First-principles data

1. CaSn₃Te₄ (I4/mmm, No. 139), 119Sn Mössbauer spectroscopy: r2SCAN+rVV10 ⟨δ⟩ relative to CaSnO₃ or SnO₂ 3.56 mm/s
2. Sc2Sn3Bi (I41/amd), 119Sn Mössbauer spectrum: r²SCAN ⟨δ⟩ relative to CaSnO₃ or SnO₂ 2.23 mm/s
3. Mn3Ni3Sn2 (R3m), 119Sn Mössbauer spectrum: r²SCAN ⟨δ⟩ relative to CaSnO₃ or SnO₂ 1.34 mm/s
4. Y₆Rh₂Sn (Immm, No. 71), 119Sn Mössbauer spectroscopy: r²SCAN ⟨δ⟩ relative to CaSnO₃ or SnO₂ 1.77 mm/s
5. Sr2CaSn6 (C2/m), 119Sn Mössbauer spectrum: r²SCAN ⟨δ⟩ relative to CaSnO₃ or SnO₂ 2.30 mm/s
6. Eu₅Sn₃H (I4/mcm, No. 140), 119Sn Mössbauer spectroscopy: r²SCAN ⟨δ⟩ relative to CaSnO₃ or SnO₂ 1.87 mm/s
7. BaNiSn₃ (I4mm, No. 107), 119Sn Mössbauer spectroscopy: r²SCAN ⟨δ⟩ relative to CaSnO₃ or SnO₂ 2.21 mm/s
8. Dy₃Cu₄Sn₄ (Immm, No. 71), 119Sn Mössbauer spectroscopy: r²SCAN ⟨δ⟩ relative to CaSnO₃ or SnO₂ 1.67 mm/s
9. Y₂Ir₄GaSn₃ (P4̄m2, No. 115), 119Sn Mössbauer spectroscopy: r²SCAN ⟨δ⟩ relative to CaSnO₃ or SnO₂ 1.43 mm/s
10. YAg₆Sn₆ (Immm, No. 71), 119Sn Mössbauer spectroscopy: r²SCAN ⟨δ⟩ relative to CaSnO₃ or SnO₂ 2.36 mm/s
11. SrSn₆Bi₂ (C2/m, No. 12), 119Sn Mössbauer spectroscopy: r2SCAN+rVV10 ⟨δ⟩ relative to CaSnO₃ or SnO₂ 2.48 mm/s
12. NiPd₃Sn₆ (P2₁/c, No. 14), 119Sn Mössbauer spectroscopy: r²SCAN ⟨δ⟩ relative to CaSnO₃ or SnO₂ 2.18 mm/s
13. La₂Pd₄AlSn₃ (P4̄m2, No. 115), 119Sn Mössbauer spectroscopy: r²SCAN ⟨δ⟩ relative to CaSnO₃ or SnO₂ 1.69 mm/s
14. Y₂NiIn₂Sn₄ (Cmmm, No. 65), 119Sn Mössbauer spectroscopy: r²SCAN ⟨δ⟩ relative to CaSnO₃ or SnO₂ 2.07 mm/s
15. Ca2MgAg3Sn4 (P-4m2), 119Sn Mössbauer spectrum: r²SCAN ⟨δ⟩ relative to CaSnO₃ or SnO₂ 2.00 mm/s
16. Ti₂AlSn₃ (Amm2, No. 38), 119Sn Mössbauer spectroscopy: r²SCAN ⟨δ⟩ relative to CaSnO₃ or SnO₂ 1.93 mm/s
17. SnF₂ (P3̄m1, No. 164), 119Sn Mössbauer spectroscopy: r2SCAN+rVV10 ⟨δ⟩ relative to CaSnO₃ or SnO₂ 3.78 mm/s
18. Sn₂GeF₆ (P1̄, No. 2), 119Sn Mössbauer spectroscopy: r²SCAN ⟨δ⟩ relative to CaSnO₃ or SnO₂ 3.56 mm/s
19. LaRhSn5 (P4/mmm), 119Sn Mössbauer spectrum: r²SCAN ⟨δ⟩ relative to CaSnO₃ or SnO₂ 2.29 mm/s
20. CaCo4Sn6 (I-42m), 119Sn Mössbauer spectrum: r²SCAN ⟨δ⟩ relative to CaSnO₃ or SnO₂ 1.91 mm/s
21. AuSn₂Te (R3m, No. 160), 119Sn Mössbauer spectroscopy: r2SCAN+rVV10 ⟨δ⟩ relative to CaSnO₃ or SnO₂ 2.71 mm/s
22. Sc₂RhSn₆ (Cmmm, No. 65), 119Sn Mössbauer spectroscopy: r²SCAN ⟨δ⟩ relative to CaSnO₃ or SnO₂ 2.04 mm/s
23. Ba₂Au₄AlSn₃ (P4̄m2, No. 115), 119Sn Mössbauer spectroscopy: r²SCAN ⟨δ⟩ relative to CaSnO₃ or SnO₂ 1.96 mm/s
24. Sn₆SeS₅ (C2/m, No. 12), 119Sn Mössbauer spectroscopy: r2SCAN+rVV10 ⟨δ⟩ relative to CaSnO₃ or SnO₂ 3.77 mm/s
25. BaPdSn₂ (Cmcm, No. 63), 119Sn Mössbauer spectroscopy: r²SCAN ⟨δ⟩ relative to CaSnO₃ or SnO₂ 2.04 mm/s
26. Ba₂Ir₃PdSn₄ (P4̄m2, No. 115), 119Sn Mössbauer spectroscopy: r²SCAN ⟨δ⟩ relative to CaSnO₃ or SnO₂ 1.74 mm/s
27. Ba₂Pd₄Sn₃Sb (P4̄m2, No. 115), 119Sn Mössbauer spectroscopy: r²SCAN ⟨δ⟩ relative to CaSnO₃ or SnO₂ 2.01 mm/s
28. Ca₅InSn₄ (P4/mmm, No. 123), 119Sn Mössbauer spectroscopy: r²SCAN ⟨δ⟩ relative to CaSnO₃ or SnO₂ 2.18 mm/s
29. YCo6Sn6 (Immm), 119Sn Mössbauer spectrum: r²SCAN ⟨δ⟩ relative to CaSnO₃ or SnO₂ 1.70 mm/s
30. In2GaSn3 (Cmmm), 119Sn Mössbauer spectrum: r²SCAN ⟨δ⟩ relative to CaSnO₃ or SnO₂ 2.82 mm/s
31. Ca₂NiSn₆ (Amm2, No. 38), 119Sn Mössbauer spectroscopy: r²SCAN ⟨δ⟩ relative to CaSnO₃ or SnO₂ 2.14 mm/s
32. Sn₄AsTe₂S (P2/m, No. 10), 119Sn Mössbauer spectroscopy: r2SCAN+rVV10 ⟨δ⟩ relative to CaSnO₃ or SnO₂ 3.26 mm/s